{"formula": "HfPr₂As₂F₄", "sg": "P-3m1, No. 164", "xc": "mBJ", "remark": "4f levels left out", "band gap calculated with the modified Becke–Johnson potential [eV]": 0.80}